DFT results

* ZrRhCuSn (space group F-43m): PBEsol bulk modulus 165 GPa
* Cd5HgS5Se (space group P3m1): PET-MAD-S 1.6 (machine-learned potential) bulk modulus 58 GPa
* NbAuAl (space group I4mm): MACE-MPA-0 (machine-learned potential) bulk modulus 172 GPa
* H5NCl2 (space group Imm2): PET-OMat-S+D3(BJ) (machine-learned potential) bulk modulus 15 GPa
* zinc silicate (space group P-3m1): rigid-ion Morse (force field) bulk modulus 123 GPa
* MgCd3S2TeSe (space group Cm): PBEsol bulk modulus 51 GPa
* TiCo4Ag3 (space group I4/mmm): r²SCAN (remark: doubtful) bulk modulus 138 GPa
* Be5Ti (space group P6/mmm): PBEsol bulk modulus 130 GPa
* Ca2RhAgN (space group P4/mmm): PBEsol bulk modulus 83 GPa
* Ba2Sc2P2C (space group I4/mmm): r²SCAN bulk modulus 47 GPa
* BaIrGe2 (space group R-3m): PBEsol bulk modulus 85 GPa
* K2Na2SeTe (space group P4mm): PBEsol bulk modulus 20 GPa
* HfPt2SSe5 (space group P3m1): rVV10 bulk modulus 44 GPa
* LaRhPoO6 (space group P312): PET-MAD-S 1.6 (machine-learned potential) bulk modulus 127 GPa
* BaCdSn (space group P6_3/mmc): PBEsol bulk modulus 34 GPa
* Hf3Zr3Rh4Cu2 (space group I4/mmm): PBEsol bulk modulus 168 GPa
* ZrSn2Te6 (space group C2/m): r2SCAN+D3(BJ) (remark: doubtful: it relaxed to a cell whose proportions differ from the given one's by over 8%) bulk modulus 26 GPa
* Ca2HfZrP4 (space group P2/m): PET-MAD-S 1.6 (machine-learned potential) bulk modulus 84 GPa
* YHAt2 (space group P6_3/mmc): PET-MAD-S 1.6+D3(BJ) (machine-learned potential) bulk modulus 29 GPa
* Al4PAsSb2 (space group Pmm2): PET-OMat-S (machine-learned potential) bulk modulus 60 GPa
* Ti2ZrMoC4 (space group Pmmm): PET-OMat-S (machine-learned potential) bulk modulus 261 GPa
* Sr2ZnO3 (space group Immm): PBEsol bulk modulus 101 GPa
* MgPt6Zn (space group Fm-3m): LDA bulk modulus 246 GPa
* TaPd6Al (space group P4/mmm): MACE-MPA-0 (machine-learned potential) bulk modulus 195 GPa